crystal & case & functional & remark & result \\
\hline
hydroxylated (101) surface of α-cristobalite SiO2, 4.9 OH nm⁻², all single silanols & reaction O-SiH2(NHtBu)* + NH3 → O-SiH2(NH2)* + tBuNH2 (co-reactant's ligand exchange; following O-H* + SiH2(NHtBu)2 → O-SiH2(NHtBu)* + tBuNH2; the grafted Si is bonded to one O of the surface), 1.63 nm² cell & r2SCAN+rVV10 & this method missed its lab check on barriers; a higher saddle may lie on the way; a lower path may exist & activation barrier relative to the adsorbed state 0.86 eV; energy of the transition state above the separated reactants 0.17 eV; overall energy barrier including desorption (largest rise from any state to a later one) 1.10 eV \\
H/Si(100)-(2×1) with H-Si-Si-H dimers & etch step (*Si)2SiH2 → the surface without it + SiH2(g) (SiH2 leaving; once the site has reacted with 1 H2), 1.18 nm² cell & HSE06-D3(BJ)//r2SCAN+rVV10 & r2SCAN+rVV10 missed its lab check on barriers; no saddle was found & activation barrier 4.98 eV \\
Si0.5Ge0.5(100)-(2×1) slab with every dimer atom bonded to a single F & etch step F2(g) → F (on a further Ge) + F (on its neighbour Si and the site's own Ge), with the surface's Si-Ge (the named bond) parted (the first reaction of F2 near the Ge-Si back bond of (*Si)2(*SiF)GeF), at a site where one Si atom starts bonded to Si at 2.35, Ge at 2.39, Ge at 2.40, Ge at 2.40 Å, 1.22 nm² cell & rev-vdW-DF2//r2SCAN+rVV10 & r2SCAN+rVV10 missed its lab check on barriers; another bond may react more easily; one random arrangement of the alloy & activation barrier relative to the adsorbed state 0.02 eV; ΔETS (relative to the separated reactants) -0.17 eV; Eb,rev 4.69 eV; overall barrier (largest rise from any state to a later one) 0.02 eV \\
amorphous Si3N4 with 4.3 NH2 and 4.3 NH per nm² & reaction EtOH → OEt* + H* (by O-H scission, opening one of the surface's Si-N bonds; EtOH = ethanol), 1.16 nm² cell & ωB97M-V//r2SCAN+rVV10 & r2SCAN+rVV10 missed its lab check on barriers; its edge-sharing tetrahedra may be unusually reactive; one patch of a glass that a learned potential made; the slab has a lower form & activation energy from the adsorbed state 1.35 eV; saddle-point energy relative to the isolated reactants 0.51 eV \\